Q: What does HSE give for a two-dimensional (2D) nanosheet of PtSSe (two monolayers stacked with a 180° twist, selenium above sulfur)?
A: The calculated minimum vertical band gap is 1.671 eV.

Q: What does rev-vdW-DF2 give for a two-dimensional (2D) nanosheet of WSeTe (bilayer, 0° twist, Te atop Se)?
A: The calculated minimum vertical band gap is 0.940 eV.

Q: What does DFT-LDA give for a two-dimensional (2D) nanosheet of MoSSe?
A: The calculated minimum vertical band gap is 1.680 eV.

Task: estimate the PBE+D3(BJ) result for a sheet of TiSe2 (two layers, turned 180°, Se over Ti).
Answer: calculated minimum vertical band gap 0.691 eV

Task: estimate the DFT-LDA result for a two-dimensional (2D) nanosheet of InTe (double layer, interlayer rotation 180°, Te–Te eclipsed across the interface).
Answer: calculated minimum vertical band gap 1.127 eV

Q: What does PBE+D3(BJ) give for a two-dimensional (2D) nanosheet of InS (parallel bilayer, S-on-S stacking)?
A: The calculated minimum vertical band gap is 1.629 eV.

Task: estimate the HSE result for a two-dimensional (2D) nanosheet of MoTe2 (untwisted bilayer, Te facing a hollow of the other layer).
Answer: calculated minimum vertical band gap 1.540 eV

Q: What does HSE give for a two-dimensional (2D) nanosheet of Sb2Se2Te (two monolayers stacked with a 180° twist, selenium above tellurium)?
A: The calculated minimum vertical band gap is 0.749 eV.

Task: estimate the HSEsol result for a two-dimensional (2D) nanosheet of InSe (bilayer, 180° twist, Se above a hollow site).
Answer: calculated minimum vertical band gap 1.699 eV

Task: estimate the DFT-LDA result for a two-dimensional (2D) nanosheet of SnSe2 (bilayer, 0° twist, Se atop Sn).
Answer: calculated minimum vertical band gap 0.656 eV

Task: estimate the vdW-DF-cx result for a two-dimensional (2D) nanosheet of Bi2SeTe2 (double layer, interlayer rotation 180°, Te–Te eclipsed across the interface).
Answer: calculated minimum vertical band gap 0.947 eV

Task: estimate the rev-vdW-DF2 result for a two-dimensional (2D) nanosheet of BP.
Answer: calculated minimum vertical band gap 0.918 eV

Q: What does GLLB-SC give for a two-dimensional (2D) nanosheet of CdBr2 (double layer, interlayer rotation 180°, Br–Br eclipsed across the interface)?
A: The calculated minimum vertical band gap is 5.253 eV.

Task: estimate the HSE result for a two-dimensional (2D) nanosheet of ordered GaTe0.5Se0.5 (two monolayers stacked with a 180° twist, tellurium above gallium).
Answer: calculated minimum vertical band gap 1.716 eV

Q: What does DFT-LDA give for a two-dimensional (2D) nanosheet of MoSe2 (bilayer, 180° twist, Se above a hollow site)?
A: The calculated minimum vertical band gap is 1.528 eV.

Task: estimate the HSE06@PBE result for a two-dimensional (2D) nanosheet of Bi2Te2S (bilayer, 0° twist, Te atop S).
Answer: calculated minimum vertical band gap 1.066 eV

Q: What does TPSS give for a two-dimensional (2D) nanosheet of WTe2 (untwisted bilayer, Te facing a hollow of the other layer)?
A: The calculated minimum vertical band gap is 1.056 eV.

Task: estimate the PBE0@PBE result for a sheet of SnSSe (two layers, parallel, Se over S).
Answer: calculated minimum vertical band gap 2.541 eV

Task: estimate the r²SCAN result for a two-dimensional (2D) nanosheet of ZrSeTe (untwisted bilayer, Te facing a hollow of the other layer) (remark: doubtful: the smearing may have much effect on the result).
Answer: calculated minimum vertical band gap 0.739 eV

Q: What does HSE give for a two-dimensional (2D) nanosheet of BiSbSe2Te (parallel bilayer, Se-on-Se stacking)?
A: The calculated minimum vertical band gap is 1.378 eV.

Q: What does WC give for a two-dimensional (2D) nanosheet of MoS2 (double layer, interlayer rotation 180°, S–S eclipsed across the interface)?
A: The calculated minimum vertical band gap is 1.793 eV.

Q: What does r2SCAN+D3(BJ) give for a two-dimensional (2D) nanosheet of Bi2S3 (double layer, interlayer rotation 180°, S–S eclipsed across the interface)?
A: The calculated minimum vertical band gap is 1.386 eV.

Q: What does PBE+D4 give for a sheet of Bi2Se3 (two layers, turned 180°, Se over Bi)?
A: The calculated minimum vertical band gap is 0.591 eV.

Task: estimate the RPBE+D3 result for a two-dimensional (2D) nanosheet of InSbSe2Te (two monolayers stacked with a 180° twist, tellurium above selenium) (remark: doubtful: the gap is so narrow that the bands may be crossed or inverted).
Answer: calculated minimum vertical band gap 0.628 eV